Calculated properties

crystal; space group; system; method; remark; result
AgO8Pd6Y; Pm-3, No. 200; neutral interstitial H atom, 32-atom simulation cell, with respect to the elemental phases; GGA-PBEsol; -; defect formation energy 0.51 eV
PRhTa; Pnma, No. 62; (010) face, film 3.7 angstroms in thickness; HSE06; doubtful: it includes the strain energy of another functional's geometry; E_surf 2.25 J m-2
Cs3GaO6Tl2; C2/m, No. 12; -; GGA-PBEsol; -; me* 0.28 mₑ
Rh3V; Pm-3m, No. 221; Nb at the vanadium position, 1 of 8 replaced; r²SCAN; -; "unit-cell parameter a 3.786 Å; average distance from the dopant site to its 12 nearest neighbors 2.711 Å; atomic volume change ΔΩ/Ω0 0.987 %"
Mo2SeTe3; -; neutral Mo-on-Se antisite in a sheet, 36-atom cell; HSE12; -; electronic DOS in a window of about ±0.4 eV centered on the Fermi energy 0.198 states/eV per atom
Rb2TcBr2I4; C2/m; -; r²SCAN; -; calculated electronic band gap 0.00 eV
CoFe2Ni2Pd2; Pm, No. 6; -; EAM (force field); -; average volume per atom 12.4 Å3/atom
AsB3NP; Cm, No. 8; (010) face, film 8.9 angstroms in thickness; SG4; doubtful: it includes the strain energy of another functional's geometry; E_surf -0.12 J m-2
HfTe6Ti; P1, No. 1; -; rVV10; -; "volumetric mass density 7.011 g/cm^3; mean nearest-neighbor separation 2.892 Å; unit-cell parameter a 7.162 Å; b lattice parameter 9.798 Å; c 10.87 Å; average nearest-neighbor distance around Hf (CN = 8) 3.030 Å"
As4Ni2Pd2TiZr2; Pm, No. 6; -; GGA-PBEsol; -; calculated electronic band gap 0.00 eV
K2Al2Se3S; P1; -; r²SCAN; -; "onset energy of strong light absorption (abs. coeff. 10/μm) 4.474 eV; reflectivity at 589 nm 12.64 %; optical constant n at 589 nm 2.104; imaginary part of the refractive index at 589 nm 0.000; optical constant n at 193 nm 2.615; imaginary part of the refractive index at 193 nm 1.381"
Al5TaTi4; P2/m, No. 10; -; GGA-PBEsol; -; electronic DOS in a window of about ±0.4 eV centered on the Fermi energy 0.792 states/eV per atom
FeMo2; Fmmm, No. 69; -; PBEsol+DMFT; doubtful: the cells may differ in a second way, such as a distortion that only some of them made, so their differences needn't come from the stated change; "long-time d-shell moment in the paramagnet (maximum over sites) 0.488 Bohr magnetons; largest unscreened (instantaneous) d-shell local moment 1.837 Bohr magnetons; quasiparticle mass enhancement 1/Z 1.445"
La2MgSi3Zn4; C222, No. 21; Al at the Si position (4-fold site), 1 of 9 replaced; HSE06; -; electronic DOS in a window of about ±0.4 eV centered on the Fermi energy 0.212 states/eV per atom
Ba2Bi2Zn; C2/c, No. 15; S at the Bi position, 1 of 12 replaced; r²SCAN+SOC; -; ΔE_sub -1.03 eV
Be2Hf; P6/mmm, No. 191; -; r²SCAN; -; "electronic DOS in a window of about ±0.2 eV centered on the Fermi energy 0.487 states/eV per atom; mean Fermi speed 5.578 10⁵ m/s"